Calculated properties

When cleavage on the (10-11) plane of Sc (P63/mmc) is calculated with r²SCAN (remark: this method missed its lab check; a lower, probably false magnetic state was set aside; leaves out plastic flow and lattice trapping), the Griffith mode-I fracture toughness (lowest over the crack front's directions) is 0.442 MPa m^0.5 and the Griffith mode-I fracture toughness (highest over the crack front's directions) is 0.454 MPa m^0.5.
We ran ωB97M-V//r2SCAN+rVV10 on SiH2(NEt2)2 adsorbed on Ge(100)-(2×1), with one OH and one H on each dimer, and every OH on the same side of the row (molecular adsorption, coverage 0.39 nm⁻²) (remark: not checked against measurements; at best metastable, as a reacted form is lower in r2SCAN+rVV10) and found that its adsorption energy (negative if bound) is -0.87 eV.
We ran ωB97M-V//ωB97X-D3(BJ) on the gas-phase oxidative addition Ir(MeCp) + HBr → IrH(MeCp)Br (remark: this method missed its lab check on transition metals' reaction enthalpies; strong spin-orbit coupling is left out) and found that its reaction enthalpy at 298 K is -362.3 kJ/mol, its Gibbs energy of reaction at 100 °C and 1 bar is -302.0 kJ/mol, its Gibbs energy of reaction at 200 °C and 1 bar is -285.4 kJ/mol, its Gibbs energy of reaction at 300 °C and 1 bar is -268.8 kJ/mol and its Gibbs energy of reaction at 400 °C and 1 bar is -252.2 kJ/mol.
We ran r2SCAN ΔSCF on an O atom (neighbours Ga at 1.90 Å (which has 4 O), Zn at 1.91 Å (4 O), In at 2.08 Å (5 O); 3.68 Å from the defect) at interstitial H (charge -1; as H on metal; nearest metals Zn at 1.7 Å, Ga at 1.8 Å, In at 2.6 Å, Ga at 3.0 Å and Zn at 3.0 Å) in amorphous indium gallium zinc oxide with an atomic ratio of In:Ga:Zn = 2:1:3 (remark: not checked against measurements; a learned potential made the glass; usually not the lowest form at this charge; without the cell's charged background, about 0.2 eV higher per unit of positive charge) and found that its core-level O 1s binding-energy shift (relative to its element's mean in the defect-free film) is -0.27 eV.
When the surface reaction Si$_{2}$Cl$_{6}$* → SiCl$_{2}$SiCl$_{3}$* + Cl* on silicon-terminated NbSi$_{2}$(10$\bar{1}$2) precovered with 3.9 CH$_{3}$O/nm² (lateral cell area: 1.53 nm²) is calculated with rev-vdW-DF2 (remark: this method missed its lab check on clean surfaces' barriers; the layer rearranges into a higher form than its reference, and a lower one may exist; any barrier to entering the layer is left out), the energy of the transition state relative to the gas-phase reactant is -0.19 eV.
When the reaction Ru(Me-amd)2(CO)2* + O* → Ru(Me-amd)(CO)2* + CH3NC(CH3)(O)NCH3* on Ru(0001) (Me-amd: N,N'-dimethylacetamidinate) is calculated with harmonic transition-state theory on RPBE//rev-vdW-DF2 (remark: the saddle is only one stage's, and another may be higher; the barrier may be far too high, as the path may not begin at the reactant's lowest pose; DFT didn't follow the whole path), the log10 of the forward rate constant in s⁻¹ (200 °C, per site at unit coverages) is -9.7, the log10 of the forward rate constant in s⁻¹ (300 °C, per site at unit coverages) is -5.8 and the log10 of the forward rate constant in s⁻¹ (400 °C, per site at unit coverages) is -3.0.
We ran r2SCAN + T-matrix and Boltzmann transport on a Li interstitial defect ($\mathrm{Li_{i}}$) in C (Fd$\bar{3}$m) (charge 0, 1 unpaired e⁻, defect conc. 1E20/cm³) (remark: this method missed its lab check; leaves out scattering by the defect's spin or reorientation) and found that its lattice thermal conductivity at 300 K (with only the defect's force-constant change, as if it had no mass) is 1070 W/(m K).
We ran LAK on r2SCAN geometries on an O atom (bonded to 1 Ga and 2 Zn; 3.90 Å from the defect) at an O vacancy holding one H (charge -1; as H on metal; the missing O was bonded to 2 In and 2 Zn; nearest metals Zn at 1.7 Å, Zn at 2.0 Å, In at 2.1 Å, In at 2.1 Å and In at 3.1 Å) in amorphous indium gallium zinc oxide with an atomic ratio of In:Ga:Zn = 1:1:2 (remark: such values missed their lab check; a learned potential made the glass; it may ionize in a larger cell; metals trap two of the electrons, and in HSE06 such forms are almost never as stable as charge +1) and found that its quadrupole coupling C_Q of ¹⁷O is 4.12 MHz.
We ran RPBE//rev-vdW-DF2 on CH$_{3}$CCHC(CH$_{2}$)O* on NiSi(010) (Ni/Si termination, cell with b < a < c) (remark: the same calculation in rev-vdW-DF2 missed its lab check) and found that its formation energy (against CH4(g), H2O(g) and H2(g)) is 5.49 eV.
We ran r2SCAN+rVV10 on Eu-doped polar orthorhombic Hf$_{0.5}$Zr$_{0.5}$O$_{2}$ (Pca2₁) with Eu on 12.5% of cation sites and charge-compensating vacancies on 3.12% of O sites (0 GPa, Hf$_{14}$Zr$_{14}$Eu$_{4}$O$_{62}$ quasirandom supercell, single configuration, single domain, 1-axis on the long axis, 3-axis on the polarization vector as defined from cubic fluorite) (remark: not checked against measurements) and found that its piezoelectric constant d33 is -1.6 pm/V, its piezoelectric constant d31 is 1.9 pm/V, its piezoelectric constant d32 is -3.3 pm/V, its piezoelectric constant d15 is 3.8 pm/V, its piezoelectric constant d24 is 9.9 pm/V and its piezoelectric constant d33,f of a clamped film (along c) is -2.19 pm/V.
When cubic In$_{2}$O$_{3}$ (space group Ia-3) in which Ta replaces 1.56% of the In atoms (4.8×10²⁰ cm⁻³) (ordered neutral dopants, site CN = 6 (O neighbors), undoped-host lattice (r2SCAN), site sym. 2, w/o SOC) is calculated with TASK on r2SCAN geometries (remark: the same calculation in HSE06 missed its lab check; another form is close in energy, and other methods may prefer it), the calculated change in the band gap (undoped host with as many electrons in jellium) is -0.051 eV, the rise of the absorption edge (undoped host with as many electrons in jellium) is 1.086 eV, the optical effective mass (undoped host with as many electrons in jellium) is 0.395 m_e and the unscreened plasma energy (undoped host with as many electrons in jellium) is 1.83 eV.
When the transition state in the aqueous oxidation of the Ge-Ge bond of GeH2(GeH3)-GeH3 (a cluster model of germanium) by H2O2 (2 further explicit waters, etchant at 1 mol/L, one-step oxidation; at this point: 2 Ge-O bonds form, Ge-Ge breaks and O-O breaks) is calculated with ωB97M-V/SMD//B3LYP-D4, the Ge-Ge Wiberg bond order (bond to the leaving group) is 0.80, the intrinsic atomic orbital charge on the central Ge is 0.23 e, the intrinsic atomic orbital charge on the leaving Ge is 0.34 e and the Ge-O Wiberg bond order (forming bond) is 0.22.
We ran optB88-vdW//rev-vdW-DF2 on CH$_{2}$C(C)CC(a) → CHC(C)CC(a) + H(a) on RuAl(110)-Al/Ru (remark: not checked against measurements) and found that its reaction energy (each species adsorbed separately) is 0.75 eV.
When the gas-phase dissociative electron attachment e⁻ + SnCl2(OMe2) → SnCl2⁻ + Me2O is calculated with CCSD(T)//ωB97X-D3(BJ) (remark: not checked against measurements), the thermochemical threshold energy at 0 K is -0.80 eV.
When a Ta interstitial defect ($\mathrm{Ta_{i}}$) in zinc-blende ZnS (F$\bar{4}$3m) (chemical potentials referenced to the elemental phases) is calculated with HSE (remark: a lower state may be missing; a hybrid suits this metal reservoir poorly; not checked against measurements), the formation energy with Fermi level in mid gap is 4.12 eV, the most stable charge with Fermi level in mid gap is 2 e, the formation energy with Fermi level at valence band top (charge +3) is 0.05 eV, the formation energy with Fermi level at valence band top (charge +2) is 0.74 eV, the formation energy with Fermi level at valence band top (charge +1) is 3.09 eV and the formation energy with Fermi level at valence band top (charge -1) is 9.36 eV.
We ran harmonic transition-state theory on optB88-vdW//rev-vdW-DF2 on the reaction WOCl4* → WCl4* + O* on Si-terminated tetragonal WSi2(112) precovered with 18.5 W per nm² (1.24 nm² cell) (remark: the same calculation in rev-vdW-DF2 missed its lab check on clean surfaces' barriers; an adsorbed state may be short-lived; it may split as it lands; the barrier may be far too high, as the path may not begin at the reactant's lowest pose; the saddle has no imaginary mode on a rigid slab; the layer is metastable; may be too fast, as any rise to the separated fragments isn't counted; further bonds break past the saddle) and found that its log10 of the forward rate constant in s⁻¹ (200 °C) is 6.0, its log10 of the forward rate constant in s⁻¹ (300 °C) is 7.2 and its log10 of the forward rate constant in s⁻¹ (400 °C) is 8.0.
When a Zn atom (bonded to 4 O; 2.75 Å from the defect) at an O vacancy with one H 3.5 Å away (charge -1; as H on metal; the missing O was bonded to 1 In and 2 Ga; the metals nearest to the vacant site are In at 1.5 Å, Ga at 1.7 Å, In at 2.6 Å, Ga at 2.9 Å and Ga at 3.2 Å) in amorphous indium gallium zinc oxide with an atomic ratio of In:Ga:Zn = 1:2:1 is calculated with r²SCAN (remark: such values missed their lab check; a learned potential made the glass; metals trap two of the electrons, and in HSE06 such forms are almost never as stable as charge +1), the quadrupole coupling C_Q of ⁶⁷Zn is 24.4 MHz and the field-gradient asymmetry η is 0.50.
We ran r2SCAN ΔSCF on a complex of an Y-for-Hf substitution and an O vacancy defect ($\mathrm{Y_{Hf}}$–$\mathrm{Vac_{O}}$) in monoclinic HfO$_{2}$ (P2$_{1}$/c) (charge -1, on the O site with 3 Hf at 2.04 to 2.14 Å, atom: Y with 6 O at 2.16 to 2.40 Å, part of the defect) (remark: such values missed their lab check, which had only other elements) and found that its core-level Y 3d binding-energy shift (relative to Y on Hf's site at charge -1) is -0.26 eV, its initial-state part of the Y 3d shift (relative to Y on Hf's site at charge -1) is 0.21 eV and its final-state (screening) part of the Y 3d shift (relative to Y on Hf's site at charge -1) is -0.47 eV.
We ran HSE06 on r2SCAN geometries on AlN (P63mc) with O on 2.78% of the N sites (1.3×10²¹ cm⁻³) (periodic array of neutral dopants, at the undoped r2SCAN lattice, no spin-orbit coupling) (remark: this method missed its lab check) and found that its calculated change in the band gap (undoped host with as many electrons in jellium) is -0.101 eV.
When a Ga atom (bonded to 3 C, and to O of the surface) of intact adsorbed GaEt3 on non-crystalline Al$_{2}$O$_{3}$ carrying 7.2 fluorine atoms per nm² of surface (areal coverage of 0.90 per square nanometer) is calculated with r2SCAN ΔSCF on r2SCAN+rVV10 geometries (remark: its lab check passed, but had no case like this; one small patch, and a learned potential made the glass; the surface is metastable, as it has a lower form; its calibration, in a metal, may not carry over; a bond of the surface opens), the core-level Ga 2p3/2 binding energy (from the vacuum level of the adsorbate-free surface, calibrated to one measured line) is 1123.86 eV.
When the reaction O-W(NtBu)2(NMe2)* + H → O-W(NtBu)2* + HNMe2 (ligand's removal by a hydrogen atom; following O-H* + W(NtBu)2(NMe2)2 → O-W(NtBu)2(NMe2)* + HNMe2; the grafted W is bonded to one O of the surface) on α-cristobalite SiO$_{2}$(101) at a hydroxyl coverage of 4.9 nm⁻² (one OH per silanol Si) (lateral cell size 1.63 nm²) is calculated with r2SCAN+rVV10, the zero-point correction to the transition-state energy (relative to the separated reactants) is 0.14 eV and the zero-point correction to the reaction energy (from the separated reactants to the separated products) is 0.26 eV.
When the gas-phase ligand exchange Ti(N(CH3)2)2Cl2 + BH3 → TiH(N(CH3)2)Cl2 + BH2N(CH3)2 is calculated with ωB97M-V//ωB97X-D3(BJ) (remark: not checked against measurements), the reaction enthalpy at 298 K is -47.4 kJ/mol, the Gibbs energy of reaction at 100 °C and 1 bar is -54.8 kJ/mol, the Gibbs energy of reaction at 200 °C and 1 bar is -57.3 kJ/mol, the Gibbs energy of reaction at 300 °C and 1 bar is -59.9 kJ/mol and the Gibbs energy of reaction at 400 °C and 1 bar is -62.4 kJ/mol.
We ran r²SCAN on a complex of an In-for-Ga substitution and a Mg-for-Ga substitution ($\mathrm{In_{Ga}}$–$\mathrm{Mg_{Ga}}$) in GaN (charge -1, Cs symmetry, local vibrational mode: the 3rd highest of 3, in a phonon gap) (remark: its lab check passed, but had no case like this) and found that its isotope shift of the harmonic wavenumber (²⁶Mg in place of ²⁴Mg at the defect's Mg) is -5.2 cm-1.
We ran PBEsol on HSE06 geometries on a complex of a Ca-for-Ga substitution and a Li-for-Ga substitution ($\mathrm{Ca_{Ga}}$–$\mathrm{Li_{Ga}}$) in beta-Ga$_{2}$O$_{3}$ (C2/m) (charge -2, spin 1/2, on the Ga site with 4 O at a mean 1.84 Å and the Ga site with 6 O at a mean 2.00 Å, about C1 symmetry, nucleus: O with 1 Ga at 1.93 Å, 1 Li at 1.95 Å and 1 Ca at 2.28 Å, with the most spin) and found that its isotropic ¹⁷O hyperfine coupling a is -23.1 MHz, its axial ¹⁷O hyperfine coupling b (A∥ = a + 2b) is -102 MHz, its quadrupole coupling eQVzz/h of ¹⁷O is -11.5 MHz and its net spin on the atom (in its Voronoi cell) is 0.703 electrons.